* titanium disilicide [Fddd], point defect Cl(i), most stable site, Cl takes a site of Si and pushes that atom out, Cl next to 5 Ti and 10 Si, host Si displaced off the lattice sites: r²SCAN (remark: rough, from a coarse k-mesh) V_rel 21.2 Å³
* diamond cubic Si [Fd-3m], interstitial Os, in its lowest form at each charge: DD-r2SCAN defect relaxation volume in charge state +2 at EF = E_VBM 2.3 Å³, charge-state +2 relaxation volume, Fermi level pinned to the conduction band edge -3.1 Å³, slope of defect formation energy vs. (001) biaxial tensile strain, charge state +2, Fermi level at VBM -18 meV/%, ∂E_form/∂ε for [110] uniaxial loading with free lateral relaxation, tensile strain positive, charge +2, Fermi energy at the VBM -8 meV/%
* IGZO [P2/m], point defect V(O), with its cations ordered, in its lowest form at each charge: DD-r2SCAN (remark: not checked against measurements) defect relaxation volume in charge state +2 at EF = E_VBM 7.3 Å³, charge-state +2 relaxation volume, Fermi level pinned to the conduction band edge 14.7 Å³, slope of defect formation energy vs. (001) biaxial tensile strain, charge state +2, Fermi level at VBM 97 meV/%, ∂E_form/∂ε for [100] uniaxial loading with free lateral relaxation, tensile strain positive, charge +2, Fermi energy at the VBM -8 meV/%
* quartz (silica) [P3_221], point defect Pb(Si), in its lowest form at each charge: r²SCAN (remark: a doubtful state; not checked against measurements) defect relaxation volume in charge state -2 at EF = E_VBM 28.4 Å³, charge-state -2 relaxation volume, Fermi level pinned to the conduction band edge -1.5 Å³, slope of defect formation energy vs. (001) biaxial tensile strain, charge state -2, Fermi level at VBM -162 meV/%, rate of change of the formation energy with uniaxial-stress tensile strain along [100], q = -2, Fermi energy at the valence band edge, lowest value over orientations -110 meV/%, strain coefficient of the formation energy (tension positive) for uniaxial loading along [100] with free lateral relaxation, most positive over orientations, charge -2, Fermi level at EV -11 meV/%
* 4H-silicon carbide, (Se(Si)–V(Si)) defect complex, in the lowest form on its migration path: PBEsol (remark: a rival form or path lies close; not checked against measurements) defect relaxation volume in charge state +1 at EF = E_VBM -5.8 Å³, charge-state +1 relaxation volume, Fermi level pinned to the conduction band edge -5.6 Å³
* face-centered cubic gold, point defect Ta(Au): r²SCAN (remark: the same calculation in PBEsol missed its lab check) V_rel 0.3 Å³, formation energy sensitivity to equibiaxial tensile strain in the (111) plane, ∂E_form/∂ε -2 meV/%, slope of defect formation energy vs. axial tensile strain, uniaxial stress in the [100] direction 0 meV/%
* niobium trialuminide [I4/mmm], interstitial H diffusion, at the highest saddle for diffusion in three dimensions, H next to 2 Al: r²SCAN (remark: rough, from a coarse k-mesh) V_rel 3.3 Å³
* cubic Y2O3 [Ia-3], interstitial O, in its lowest form at each charge: HSE06 (remark: not checked against measurements) defect relaxation volume in charge state +1 at EF = E_VBM 9.1 Å³, charge-state +1 relaxation volume, Fermi level pinned to the conduction band edge 13.7 Å³